{"formula": "HfMnGa", "sg": "P63/mmc", "xc": "DFT-r2SCAN", "product of resistivity and electron mean free path along the least favourable axis [×10⁻¹⁶ Ω m²]": 52.5}